According to HSEsol, GeC (P-6m2) (-3% biaxial strain in the (0001) plane, other dimensions held) has a theoretical band gap of 1.00 eV.
According to HISS, Ta$_3$Ir$_4$Cu (Pmmm, orthorhombic) has a theoretical band gap of 0.00 eV.
According to DFT (LDA), OsIn$_3$ (P4$_2$/mnm, tetragonal) has a theoretical band gap of 0.43 eV.
At the optB88-vdW level, CaLa$_2$GeO (P4/mmm, tetragonal) (on the lattice of CaLa2SnO) shows a theoretical band gap of 0.00 eV.
At the vdW-DF level, BaPdZn$_3$ (I4mm, tetragonal) shows a theoretical band gap of 0.00 eV.
According to DD-r²SCANH, LaBiO2Se (P21/m) (+3% uniaxial strain along [001]) has a theoretical band gap of 3.34 eV.
At the DFT (r2SCAN) level, keutschite (AgCu$_2$AsS$_4$) shows a theoretical band gap of 0.40 eV.
According to N12-SX, Sc$_2$FeRuIn$_2$ (Amm2, orthorhombic) (+1.2% uniaxial strain along [100]) (remark: doubtful: the k-points may have missed a band edge, or a crossing of bands) has a theoretical band gap of 0.79 eV.
At the r²SCAN+rVV10 level, IrRh (P$\bar{6}$m2, hexagonal) shows a theoretical band gap of 0.00 eV.
At the hybrid DFT (HSE06) level, Sc$_2$InN$_3$ (Immm, orthorhombic) (+1.6% biaxial strain in the (010) plane, other dimensions held) shows a theoretical band gap of 2.24 eV.
At the vdW-DF-cx level, NbRh (P4/mmm, tetragonal) (+2.4% shear strain between [100] and [001]) shows a theoretical band gap of 0.00 eV. Measurements on unstrained NbRh (L1_0, P4/mmm) find a band gap of 0 eV (a metal, no gap).
At the r²SCAN+D3(BJ)-ATM level, KNaNb$_2$O$_6$ (KNN) (R3m, rhombohedral) shows a theoretical band gap of 2.73 eV.
At the evGW0@r²SCAN level, thortveitite-type indium disilicate (-2.4% uniaxial strain along [010]) (remark: doubtful: the step to a band edge, which was taken from another method's bands, may not hold here) shows a theoretical band gap of 5.68 eV.
According to DFT (PBEsol), InGa$_4$PAs$_4$ (R3m, rhombohedral) (at 3 GPa) has a theoretical band gap of 0.27 eV.
At the DFT (r2SCAN) level, La$_2$AgCd$_3$ (P$\bar{6}$m2, hexagonal) (at 1.5 GPa) shows a theoretical band gap of 0.00 eV.
According to r²SCAN+SOC, rutile iridium oxide (-1% uniaxial strain along [100]) has a theoretical band gap of 0.00 eV. Measurements on unstrained IrO2 (rutile, P42/mnm) find a band gap of 0 eV (metallic, no gap).
At the OFR2 level, GdTaO$_4$ (gadolinium tantalate) (P2/c, monoclinic) (+3% shear strain between [010] and [100]) shows a theoretical band gap of 3.74 eV.
At the DFT (r2SCAN) level, Sc$_2$SnO (R$\bar{3}$m, rhombohedral) shows a theoretical band gap of 0.00 eV.
At the HSE12+SOC level, In$_4$NSb$_3$ (Amm2, orthorhombic) shows a theoretical band gap of 0.00 eV.
According to PBE0, Al2SiS (I-42d) (-2% uniaxial strain along [100]) has a theoretical band gap of 2.32 eV.
According to DFT (r2SCAN), MgTiIrGa (F-43m) has a theoretical band gap of 1.24 eV.
According to HSE06+D3(BJ), Hf6TeSe3 (Amm2) (+1.5% biaxial strain in the (001) plane) has a theoretical band gap of 0.00 eV.
According to DFT (LDA), InAlO3 (R3c) has a theoretical band gap of 2.65 eV.
According to hybrid DFT (HSE06), Al$_3$PAsSb (P3m1, trigonal) has a theoretical band gap of 1.12 eV.